{"formula": "w-AlN", "case": "Ni-for-Al substitution, charge +1, spin 1, about C3v symmetry, nucleus: N with 1 Ni at 1.93 Å and 3 Al at 1.94 Å, 1.93 Å from the atom with the most spin", "xc": "DFT-HSE06", "remark": "may be spin-contaminated", "isotropic ¹⁴N hyperfine coupling a [MHz]": 3.06, "axial ¹⁴N hyperfine coupling b (A∥ = a + 2b) [MHz]": -7.13, "quadrupole coupling eQVzz/h of ¹⁴N [MHz]": 5.36, "field-gradient asymmetry η": 0.00, "net spin on the atom (in its Voronoi cell) [electrons]": -0.247, "net s spin on the atom (in its PAW sphere) [electrons]": -0.002}
{"formula": "wurtzite GaN", "sg": "P63mc", "case": "Fe on Ga's site next to interstitial N, charge +2, spin 2, about C1 symmetry, nucleus: N with 1 N at 1.18 Å, 1 Fe at 1.96 Å and 1 Ga at 2.00 Å, part of the defect, 1.96 Å from the atom with the most spin", "xc": "r2SCAN on HSE06 geometries", "remark": "may be spin-contaminated; in a test radical the isotropic part was over 25% off the all-electron value", "isotropic ¹⁴N hyperfine coupling a [MHz]": 2.42, "axial ¹⁴N hyperfine coupling b (A∥ = a + 2b) [MHz]": -1.41}
{"formula": "h-BN", "case": "O-for-N substitution paired with a B vacancy, at the measured lattice, charge -1, spin 1/2, about C2v symmetry, nucleus: N with 3 B at 1.43 to 1.47 Å, 2.47 Å from the atom with the most spin, mean of 2 alike", "xc": "DD-PBE0 on HSE06 geometries", "isotropic ¹⁴N hyperfine coupling a [MHz]": 7.31, "axial ¹⁴N hyperfine coupling b (A∥ = a + 2b) [MHz]": 1.19, "quadrupole coupling eQVzz/h of ¹⁴N [MHz]": -0.06, "net spin on the atom (in its Voronoi cell) [electrons]": 0.018}
{"formula": "orthorhombic HfO2", "sg": "Pca2_1", "case": "N-for-O substitution paired with a Ti-for-Hf substitution, charge 0, spin 1/2, on the O site with 3 Hf at a mean 2.10 Å, about C1 symmetry, nucleus: N with 1 Ti at 1.94 Å and 2 Hf at 2.26 Å, part of the defect and with the most spin", "xc": "r2SCAN on HSE06 geometries", "remark": "this charge is never the stable one; the electron may be partly the host's own; in a test radical the isotropic part was over 25% off the all-electron value", "isotropic ¹⁴N hyperfine coupling a [MHz]": 45.1, "axial ¹⁴N hyperfine coupling b (A∥ = a + 2b) [MHz]": 36.8}